Calculated properties

NiBiSe (nickel bismuth selenide) in Pmn21 by r2SCAN -> mean density of states in a window of roughly ±0.4 eV centred on E_F 0.524 states/eV per atom
In3Al2P3As2 in R3m by PET-MAD-S 1.6 (machine-learned potential) (remark: without LO-TO splitting) -> maximum zone-center phonon frequency (no LO-TO splitting) 432 1/cm
RuB (ruthenium boride) in P63/mmc by HSE06 -> mean density of states in a window of roughly ±0.2 eV centred on E_F 0.512 states/eV per atom, avg. Fermi velocity v_F 5.485 10⁵ m/s
Ca3SrSiGeO8 in C2 by r2SCAN+D3(BJ) -> mixing energy relative to Sr4SiGeO8 and Ca4SiGeO8 in the F222 structure 3.764 meV atom⁻¹